{"formula": "c-In₂O₃", "case": "Te on the O site (TeO), spin state with total moment 1 μB for defect charge +5 and 0 μB for defect charge +4", "xc": "DD-r²SCAN", "remark": "one charge is never the lowest (negative U); it has rearranged away from the named sites; an unsure charge correction; from an extrapolated curve; such barriers missed their lab check, and real ones can be far lower", "classical barrier to electron trapping by the defect in charge state +5, from configuration-coordinate curves [eV]": 0.62}
{"formula": "rutile TiO2", "sg": "P42/mnm", "case": "Rh on Ti's site, charge +2, spin 3/2, about C2 symmetry, nucleus: Ti with 6 O at 1.80 to 2.19 Å, 3.07 Å from the atom with the most spin, mean of 2 alike", "xc": "r²SCAN on HSE06 geometries", "remark": "hardly checked against measurements for such a metal; the ground state is unsure; in a test radical the isotropic part was over 25% off the all-electron value", "A_iso(⁴⁷Ti) [MHz]": -2.24, "A_dip(⁴⁷Ti) (A∥ = A_iso + 2A_dip) [MHz]": -0.61}
{"formula": "Si(111) slab with H atoms on the remaining surface sites", "case": "loss peak (mostly the Si-H stretch of SiH bonded to three Si) in the infrared difference spectrum (after less before, reacting groups only, field normal to the surface, 20 cm-1 line width) of the step SiH2Cl2(g) → SiH2Cl* + Cl* (at two neighbouring top atoms (bare Si and bare Si)), 1.2 nm² supercell", "xc": "r²SCAN+rVV10", "remark": "not checked against measurements; the product may have lower forms", "IIR lost per cell (one line of equal height) [km/mol]": 14}
{"formula": "WO₃ (tungsten oxide)", "sg": "P2₁/c", "case": "Pt interstitial (Ptᵢ)", "xc": "r²SCAN with HSE06 band edges", "remark": "a lower state may be missing; spin-orbit coupling matters here, and is left out; less sure for a partly filled d or f shell; an unsure finite-size correction; the carriers may be the host's own; a charge may not be stable; the host's gap is unsure", "(6+/5+) transition level above the valence band [eV]": 0.46, "(6+/5+) transition level below the conduction band [eV]": 2.65, "(5+/4+) transition level above the valence band [eV]": 0.51, "(5+/4+) transition level below the conduction band [eV]": 2.59}